Computed values

Q: What does BLYP give for Pt3Al (space group I4/mcm)?
A: The DOS near E_F (about ±0.4 eV) is 0.514 states/eV per atom.

Task: estimate the HISS result for the (010) surface of Ag6Au2Sb (space group Immm) (film thickness 17.4 Å).
Answer: calculated band gap E_g 0.00 eV

Q: What does HSE06 give for neutral Pt_Mg in BMg2Pt6 (space group P4/mmm) (36 atoms per supercell, pure elements as reference) (remark: doubtful: it includes the strain energy of another functional's geometry)?
A: The formation enthalpy is 3.42 eV.

Q: What does HSE06 give for Ca2Pd3Pt3Al4 (space group Cmmm)?
A: The G_H is 65.53 GPa, the VRH-averaged elastic modulus E is 167.8 GPa, the Poisson's ratio ν_H in the Hill approximation is 0.280, the longitudinal sound speed in the polycrystalline material is 5.013 km s⁻¹, the polycrystalline shear wave velocity is 2.770 km s⁻¹ and the elastic Debye temperature θ_D is 352.6 K.

Q: What does r2SCAN give for the (001) surface of Co8Cu (space group I4/mmm) (film thickness 3.5 Å)?
A: The surface energy is 2.37 J m-2.

Task: estimate the PBEsol result for a (101) film of GdCo2B2 (about 10 Å thick, with Fe for the outermost Co).
Answer: mean nearest-neighbour distance 2.120 Å, height difference Δz between the highest and lowest atoms 8.659 Å and separation between a replacement atom and the closest atom in the rest of the thin film 1.898 Å

Task: estimate the HSE06 result for InAl3AsSb3 (space group Pm).
Answer: volume 29.0 Å³ per atom

Task: estimate the HSE12 result for ordered Ti2Mo0.5W0.5SeTe5 (space group Cm) (remark: doubtful: it includes the strain energy of another functional's geometry).
Answer: ΔE_mix vs. Cm Ti2MoSeTe5 and Cm Ti2WSeTe5 0.171 meV atom⁻¹

Task: estimate the r2SCAN result for the (11-20) surface of InNi2Y (space group R-3m) (film thickness 4.4 Å).
Answer: surface energy 1.24 J m-2

Task: estimate the HSE06 result for the (110) surface of In5Pt (space group I4/mcm) (film thickness 10.5 Å).
Answer: calculated band gap E_g 0.00 eV

Task: estimate the PBEsol result for the (010) surface of AlCaPt (space group Pbcm) (film thickness 7.5 Å) (remark: doubtful).
Answer: DOS near E_F (about ±0.2 eV) 0.456 states/eV per atom

Task: estimate the r2SCAN result for Ba_Ca in CaIn4MgNi2 (space group Amm2) (1 of 4 replaced).
Answer: unit-cell edge length a 7.614 Å, b-axis lattice constant 4.305 Å, cell parameter along the c axis 10.06 Å, average distance from the dopant site to its 13 nearest neighbors 3.335 Å and ΔV_atom/V_atom 2.223 %

Task: estimate the MACE-MPA-0 (machine-learned potential) result for a neutral Mg-on-Rh antisite (site 1 of 2) in MgRh2Ni (space group I-4m2) (32-atom cell, from the pure elements).
Answer: formation enthalpy -0.24 eV

Q: What does optB86b-vdW give for a (010)-cut slab of AgAu2GeSr (thickness ≈ 9 Å, indexed as {100} in the underlying tetragonal cell, Pb substituted for the outermost Ge)?
A: The work function φ is 3.70 eV.

Q: What does r2SCAN+SOC give for Pb_Al in AlCa2Ge3Pd4 (space group P-4m2) (1 of 4 replaced)?
A: The DOS near E_F (about ±0.4 eV) is 0.477 states/eV per atom.

Q: What does HISS+SOC give for a (11-20) film of Cs3K2AuAs2 (about 9 Å thick (on the ordered crystal's own axes), with Cu for the outermost Au) (remark: doubtful: this k-mesh is coarse for a metal)?
A: The electron affinity χ is 1.76 eV.